When an adlayer of atomic I on Ni/Si-terminated NiSi(010) (axes b < a < c) (1.16 nm² cell) is calculated with harmonic free energies on RPBE//rev-vdW-DF2 (remark: not checked against measurements; rough, and ignores reactions), the equilibrium adlayer density at 200 °C in 10 Pa I2 is 6.1 per nm², the equilibrium adlayer density at 300 °C in 10 Pa I2 is 5.2 per nm² and the equilibrium adlayer density at 400 °C in 10 Pa I2 is 4.3 per nm².
We ran scalar-relativistic MP2 on a two-atom system of uncharged Y and Re in free space (spin-polarized (unrestricted), lowest state found) (remark: less sure, as one determinant describes the pair poorly; unlike r2SCAN's) and found that its number of spin-up minus spin-down electrons with the atoms 2 Å apart is 0.00.
When an In atom (neighbours O at 2.14, 2.14, 2.15, 2.18 and 2.22 Å; nearest metal Zn at 3.02 Å; 4.5 Å from the defect) at an O vacancy (charge +1; the missing O was bonded to 3 In and 1 Zn; nearest metals In at 2.1 Å, In at 2.3 Å, Zn at 2.6 Å, In at 2.7 Å and Zn at 2.9 Å) in amorphous mixed oxide of indium, gallium and zinc in the atomic proportions 3:1:1 is calculated with r2SCAN (remark: not checked against measurements; a learned potential made the glass; it may ionize in a larger cell; this method's Ga and In couplings were 30 to 70% too small in two measured radicals; the isotropic part lacks core polarization; this form is never the stable one in HSE06), the isotropic part of the ¹¹⁵In hyperfine tensor is 167 MHz, the ¹¹⁵In HFCC (smallest-magnitude principal component) is 166 MHz, the ¹¹⁵In HFCC (intermediate-magnitude principal component) is 167 MHz and the largest-magnitude principal value of the ¹¹⁵In hyperfine tensor is 167 MHz.
We ran HSE06 on r²SCAN+rVV10 geometries on a 4-layer stack of WSi2N4 in AbBcBbA BcCaCcB AbBcBbA BcCaCcB stacking (stacking sequence read from the bottom up, capital letters denote anions) (remark: not checked against measurements) and found that its calculated energy gap is 2.57 eV.
We ran HSE06 on r²SCAN geometries on an O atom (bonded to 1 In, 1 Ga and 1 Zn; 2.94 Å from the defect) at an O vacancy holding one H (charge -1; as H on metal; the missing O was bonded to 3 Ga; nearest metals Ga at 1.4 Å, In at 2.1 Å, Zn at 2.4 Å, Ga at 3.3 Å and Ga at 3.4 Å) in amorphous mixed oxide of indium, gallium and zinc in the atomic proportions 1:3:2 (remark: such values missed their lab check; a learned potential made the glass; metals trap two of the electrons, and in HSE06 such forms are almost never as stable as charge +1) and found that its ¹⁷O C_Q is 5.33 MHz.
We ran RPBE//r²SCAN+rVV10 on the reaction C6H18NSi2* + H2 → SiMe3(NHSiMe3) + H* at a full inhibitor layer of hexamethyldisilazane (bound by SiMe3(NHSiMe3) → Si2C6H18N* + ½ H2; 1.7 per nm²) on bare (100) face of TiN (1.78 nm² supercell) (remark: r2SCAN+rVV10 missed its lab check on layers' densities and losses) and found that its Ea from the adsorbed state is 0.51 eV, its ΔE‡ relative to the separated reactants is 0.52 eV, its reaction energy before product desorption, relative to the separated reactants is -0.16 eV, its reaction energy between isolated reactants and isolated products is -1.66 eV and its desorption energy of the gaseous by-product is -1.51 eV.
When the gas-phase proton-transfer reaction ZrCl4 + HI → ZrCl3I + HCl is calculated with r²SCAN-D4//ωB97X-D3(BJ) (remark: the same calculation in ωB97M-V missed its lab check on activation energies), the enthalpy of the singlet transition state relative to the separated reactants at 298 K is 19.7 kJ/mol.
We ran r²SCAN+rVV10 on wurtzite-structure GaN with 16.7% of its cation sites occupied by Sc (relaxed lattice parameters and positions (zero stress), one Ga40Sc8N48 SQS, no configurational averaging) and found that its unit-cell dimension a is 3.235 angstrom and its unit-cell edge c is 5.196 angstrom.
We ran rev-vdW-DF2//r²SCAN+rVV10 on AlCl3 on mono-F-terminated Si(100)-(2×1), both dimer atoms carrying one F each (undissociated, 0.85 molecules/nm²) (remark: not checked against measurements; at best metastable, as a reacted form is lower in r2SCAN+rVV10) and found that its adsorption energy with respect to 1/2 Al2Cl6(g) is -0.23 eV.
We ran RPBE-D3//r²SCAN+rVV10 on atomic H adsorbed on GaAs(100)-(2×2), ending in As dimers with one H each (areal density of adsorbates: 0.78 nm⁻²) (remark: not checked against measurements; at best metastable, as a reacted form is lower in r2SCAN+rVV10; a bond of the surface opens) and found that its adsorption energy, negative when adsorption is favourable is -1.52 eV and its adsorption energy with respect to 1/2 H2(g) is 0.77 eV.
We ran harmonic transition-state theory on optB88-vdW//rev-vdW-DF2 on breakdown of CH2C(O)CHCCHC already adsorbed on iridium (111) into CCHCCHCO* and CH2* (remark: the same calculation in rev-vdW-DF2 missed its lab check on barriers) and found that its log10 kf(200 °C) in s⁻¹ is 1.1, its log10 kf(300 °C) in s⁻¹ is 3.4, its log10 kf(400 °C) in s⁻¹ is 4.9 and its base-10 logarithm of the per-site reverse rate constant in s⁻¹ at 300 °C and unit coverages is 3.4.
When the F–C complex (F_O–C_O) in monoclinic hafnium oxide (charge 0, spin 1/2, on the O site with 4 Hf at a mean 2.20 Å and the O site with 3 Hf at a mean 2.08 Å, about C1 symmetry, nucleus: O with 4 Hf at 2.13 to 2.27 Å, 2.75 Å from the atom with the most spin) is calculated with r²SCAN on HSE06 geometries (remark: this charge is never the stable one; in a test radical the isotropic part was over 25% off the all-electron value), the ¹⁷O isotropic hyperfine coupling constant is -15.4 MHz and the ¹⁷O axial hyperfine parameter b with A∥ = a + 2b is -6.27 MHz.
We ran r²SCAN+rVV10 on an isolated slab with 6 metal-atom layers built from bulk P42/nmc Hf0.5Zr0.5O2 in the (001) orientation (indices in the a, b, c = 3.6, 3.6, 5.2 Å setting, Hf/Zr alternating plane by plane, after adsorption of 2 H2O per side per 26 Å² cell) (remark: not checked against measurements; it may have no barrier to the lower form; only metastable) and found that its effective coordination number in cation layer 1 from the surface, averaged over both faces is 6.2, its effective coordination number in cation layer 2 from the surface, averaged over both faces is 6.3 and its effective coordination number in cation layer 3 from the surface, averaged over both faces is 6.4.
We ran PBEsol at r²SCAN's lattice on the Si–Ge complex (Si_N–Ge_Si) in β-silicon nitride (charge +3, Cs symmetry, local vibrational mode: the 2nd highest of 4, mostly of atoms other than the defect's Si, in a phonon gap) (remark: its lab check passed, but had no case like this) and found that its harmonic wavenumber ν̃ is 795 cm^-1.
When the reaction BH3* → BH2* + H* on Mo(110) precovered with 6.2 Br per nm² (1.12 nm² cell) is calculated with harmonic transition-state theory on rev-vdW-DF2 (remark: this method missed its lab check on clean surfaces' barriers; any barrier to entering the layer is left out), the common logarithm of the reaction probability per surface collision from the gas phase at 300 °C, layer blocking not included is 0.0.
When anatase-phase TiO2 with 2 Al substituted for Ti and 1 O atom removed in a cell of 24 formula units (lowest in energy of the arrangements tried, relaxed to σij = 0, P2/m space group, indexed on the ideal anatase cell with a ≤ b) is calculated with PBEsol on r²SCAN+rVV10 geometries (remark: not checked against measurements), the ⟨Z*aa⟩ of Ti is 6.36 e, the site-averaged b-axis Born effective charge of titanium is 6.17 e, the mean Z*cc(Ti) is 5.54 e, the ⟨Z*aa⟩ of Al is 3.83 e, the site-averaged b-axis Born effective charge of aluminum is 2.75 e and the mean Z*cc(Al) is 3.59 e.